Computed values

When NaLiBaMgP₂ (Pmc2₁) is calculated with DFT-r2SCAN, the bulk modulus K is 43 GPa.
We ran DFT-r2SCAN on Ag₂AuSn₅P₆ (I4̄2m) and found that its bulk modulus K is 62 GPa.
We ran DFT-r2SCAN on MoAlP (P4/nmm) and found that its bulk modulus K is 184 GPa.
When NaGaMo₃O₈ (P6₃mc) is calculated with r2SCAN+U, the bulk modulus K is 156 GPa.